| Formula | System | Theory | Remark | Quadrupole coupling C_Q of ¹⁷O [MHz] |
|---|---|---|---|---|
| InGaZnO4 quenched into the amorphous state at 270 K ps⁻¹ | O atom (bonded to 1 Ga and 2 Zn; to 1 Ga and 3 Zn without the defect; 2.93 Å from the defect) at an O vacancy (charge +2; the missing O was bonded to 1 In and 2 Zn; nearest metals Zn at 2.6 Å, Zn at 2.7 Å, In at 3.1 Å, Zn at 3.5 Å and Ga at 3.6 Å) | LAK on r²SCAN geometries | such values missed their lab check; a learned potential made the glass; includes a lasting rearrangement of the glass | 4.47 |